PBEsol+DMFT gives As$_4$NiPd$_3$Zn$_4$ (space group P$\bar{4}$3m) a maximum dynamically screened moment of a d shell in the paramagnetic state of 0.042 μB, a largest instantaneous d-shell magnetic moment of 0.958 μB and a quasi-particle mass in units of the bare band mass of 1.045.
LDA (VWN) predicts that S$_2$Te (space group P$\bar{3}$m1) ((0001) in-plane biaxial strain of -1.5%) has a calculated minimum direct band gap of 0.424 eV.
PET-OMAD-S (machine-learned potential) predicts that Au$_3$Cu (space group I4/mmm) has a lowest zone-center optical phonon frequency (negative if imaginary) of 79.41 cm^-1.
r²SCAN gives NaTaN2 (space group I-42d) a calculated minimum direct band gap of 3.167 eV.
LDA predicts that rock-salt InSe (space group Fm-3m) (+1% uniaxial strain along [001]) has a mean atomic volume of 24.0 Å³/atom.
r²SCAN gives AuHfMoTi (space group P4mm) a mean atomic volume of 17.5 Å³/atom.
GGA-PBEsol gives WTi3Si4 (space group Pmm2) a compression modulus of 164 GPa.
r2SCAN+D3(BJ) gives Fr2AgAuS2 (space group C2/m) an ε$_∞$ (isotropic average) of 4.221 and a mean long-wavelength refractive index of 2.054.
r²SCAN predicts that monoclinic FrAu2CuSe2 (space group #12) has a heat of formation of -0.52 eV atom⁻¹.
r²SCAN predicts that ordered Mg$_{0.25}$Hg$_{0.25}$Zn$_{0.5}$Te (space group I$\bar{4}$2m) has an electron band mass of 0.12 m0.
GGA-PBEsol predicts that Ni$_5$PtSn$_2$ (space group I4/mmm) has a lowest zone-center optical phonon frequency (negative if imaginary) of 76.89 cm^-1.
GGA-PBEsol predicts that Re5Ga (space group Cmmm) has a θ$_D$ from the mean sound velocity of 279.8 K.